MgHg2 (I4/mmm), r2SCAN-relaxed structure by LAK => product ρλ of resistivity and mean free path (constant mean free path, along a) 12.1 ×10⁻¹⁶ Ω m², product ρλ of resistivity and mean free path (constant mean free path, along c) 16.7 ×10⁻¹⁶ Ω m², product ρλ of resistivity and mean free path (constant mean free path, from the conductivity's mean over directions) 13.3 ×10⁻¹⁶ Ω m²
P21/c HfO2 with 3.12% of the cations replaced by Be, charge-balanced by O vacancies at 1.56% site concentration, lattice-matched to the polar phase's (111) plane under +2% biaxial strain, own minimum-energy orientation, cation disorder from a single Hf31BeO63 SQS by HSE06 on r²SCAN+rVV10 geometries (remark: not checked against measurements) => theoretical band gap (counting any defect levels) 5.31 eV
gas-phase reaction Mg(acac)2(OMe2) → Mg(acac)2 + Me2O, acac: acetylacetonato by PBE0-D3(BJ) => Mg-O distance to the leaving ligand in the reactant 2.124 Å, total Wiberg-Mayer bond order to the leaving ligand 0.10, relaxed force constant of the bond that breaks 57 N/m, Bader charge on the leaving ligand in the reactant 0.01 e, electronic dissociation energy to unrelaxed fragments 91 kJ/mol
H-covered Co(0001) (1 ML, fcc sites), reaction SiMe3(NMe2) → C5H14NSi* + H* (by C-H scission; SiMe3(NMe2) = (dimethylamino)trimethylsilane), simulation cell cross-section 0.84 nm² by RPBE//r²SCAN+rVV10 (remark: not checked against measurements; its electronic state is in doubt) => reaction energy (from the separated reactants to the adsorbed products, with the surface annealed) 2.27 eV
additional ruthenium atom in the amorphous AlN matrix, charge state +2, E_F at midgap, averaged over the lowest-energy site of each cell by r2SCAN (remark: not checked against measurements; a learned potential made the glass) => solution energy (against bulk Ru) 4.01 eV, solution energy (against a free Ru atom) -2.26 eV
reaction MoH2Cp2* → MoH2(cyclo[CCHCHCHCH])(Cp)* + H* on Mo(110) precovered with 11.4 O per nm², cell cross-section 1.75 nm^2 by harmonic transition-state theory on optB88-vdW//rev-vdW-DF2 (remark: the same calculation in rev-vdW-DF2 missed its lab check on clean surfaces' barriers; the layer has a lower arrangement that the search missed; the barrier may be far too high, as the path may not begin at the reactant's lowest pose; the layer rearranges into a higher form than its reference, and a lower one may exist; may be too fast, as any rise to the separated fragments isn't counted) => log10 of the forward rate constant in s⁻¹ (200 °C) 3.2, log10 of the forward rate constant in s⁻¹ (300 °C) 5.2, log10 of the forward rate constant in s⁻¹ (400 °C) 6.6, log10 of the reaction probability per collision from the gas (300 °C, if the layer doesn't block it) 0.0
an isolated pair of neutral Ge and I atoms, lowest electronic state found, classical scattering by the repulsive part of the potential, by centre-of-mass energy by scalar-relativistic r²SCAN (remark: not checked against measurements) => momentum-transfer cross section (at 100 eV) 4.86 Å², momentum-transfer cross section (at 300 eV) 3.04 Å², momentum-transfer cross section (at 1000 eV) 1.69 Å², momentum-transfer cross section (at 3000 eV) 0.884 Å²
amorphous In-Ga oxide (In:Ga = 1:1), O atom (neighbours Ga at 1.90 Å (which has 4 O), Ga at 1.96 Å (4 O), In at 2.27 Å (5 O), In at 2.32 Å (5 O); 2.5 Å from the defect) at an O vacancy (charge +2; the missing O was bonded to 1 In and 2 Ga; nearest metals In at 2.1 Å, Ga at 2.2 Å, Ga at 2.3 Å, Ga at 2.7 Å and Ga at 3.2 Å) by HSE06 on r²SCAN geometries (remark: such values missed their lab check; a learned potential made the glass; includes a lasting rearrangement of the glass; the sign means little, as η is near 1) => quadrupole coupling C_Q of ¹⁷O -1.88 MHz, field-gradient asymmetry η 0.92